{"formula": "WNbS3Se", "sg": "P3m1, no. 156", "case": "substitutional Fe impurity at the Nb site, 1 in 4", "xc": "PBE+D3(BJ)", "remark": "doubtful", "substitution energy [eV]": 1.16}
{"formula": "2H-tantalum disulphide", "case": "substitutional N impurity at the S site, 1 in 16", "xc": "MACE-MPA-0 (machine-learned potential)", "remark": "doubtful: it includes the strain energy of another functional's geometry", "substitution energy [eV]": 0.83}